Ta2Pb in I4/mmm by M06-SX → DOS within ~0.2 eV of E_F 0.257 states/eV per atom, mean Fermi velocity ⟨v_F⟩ 7.948 10⁵ m/s
PdCu6Zn in P4/mmm by TPSS → DOS within ~0.2 eV of E_F 0.300 states/eV per atom
Ni2Ga2Al in P-3m1, -0.5% biaxial strain in the (0001) plane by HSE06 → DOS within ~0.2 eV of E_F 0.209 states/eV per atom, strain-induced change in total energy 0.655 meV/atom, mean in-plane stress (negative in compression) -1.587 GPa
trigonal Hf3TiBi2P2 in P3m1 by SG4 → DOS within ~0.2 eV of E_F 0.286 states/eV per atom
monoclinic In2SnBi2 in C2/m by HSE06 (remark: doubtful) → DOS within ~0.2 eV of E_F 0.395 states/eV per atom
Ba2Mg3Al in R-3m by HSEsol → DOS within ~0.2 eV of E_F 0.663 states/eV per atom, Voigt–Reuss–Hill shear modulus 16.40 GPa, Young's modulus (Voigt–Reuss–Hill average) 41.00 GPa, second-order elastic constant C11 49.48 GPa, second-order elastic constant C12 17.69 GPa, second-order elastic constant C13 15.79 GPa
PdPt5Cu2 in I4/mmm by PBEsol → DOS within ~0.2 eV of E_F 0.850 states/eV per atom
Cr2Ir in Cmcm, +2.25% shear strain between [100] and [010] by BEEF-vdW → DOS within ~0.2 eV of E_F 1.251 states/eV per atom, strain-induced change in total energy 2.900 meV/atom, τ 3.175 GPa
YPt2In in Fm-3m by r2SCAN → DOS within ~0.2 eV of E_F 0.419 states/eV per atom, mean Fermi velocity ⟨v_F⟩ 8.896 10⁵ m/s
tetragonal WPd3In2 in P4/mmm by SCAN+rVV10 → DOS within ~0.2 eV of E_F 0.511 states/eV per atom
monoclinic Pd5Ge in C2/m by HSE06 → DOS within ~0.2 eV of E_F 0.379 states/eV per atom
hexagonal MoTaC2 in P63/mmc, fixed MoVC2 cell by SCAN → DOS within ~0.2 eV of E_F 0.425 states/eV per atom